Computed values

TiTa3V2N6 (space group R32, No. 155), same cell size and shape as TiTa3Nb2N6 / r²SCAN / resistivity from phonons at 300 K (in the basal plane): 103.6 μΩ cm / resistivity from phonons at 300 K (along c): 49.06 μΩ cm / electron-phonon coupling constant λ: 0.378 / electrons' mean free path at 300 K: 3.155 nm
Ca3CuAl3Ge2 (space group P-62m) / r²SCAN / resistivity from phonons at 300 K (in the basal plane): 30.10 μΩ cm / resistivity from phonons at 300 K (along c): 29.27 μΩ cm / electron-phonon coupling constant λ: 0.194 / electrons' mean free path at 300 K: 14.25 nm
Nb2AlC (space group R-3m, No. 166) / GGA-PBEsol / resistivity from phonons at 300 K (in the basal plane): 27.33 μΩ cm / resistivity from phonons at 300 K (along c): 31.55 μΩ cm / electron-phonon coupling constant λ: 0.532 / electrons' mean free path at 300 K: 5.188 nm [measured: Nb2AlC (P63/mmc): resistivity 29 μΩ cm (300 K)]
TaCuAl (space group I4mm, No. 107) / r²SCAN / resistivity from phonons at 300 K (in the basal plane): 12.19 μΩ cm / resistivity from phonons at 300 K (along c): 43.43 μΩ cm / electron-phonon coupling constant λ: 0.332 / electrons' mean free path at 300 K: 9.486 nm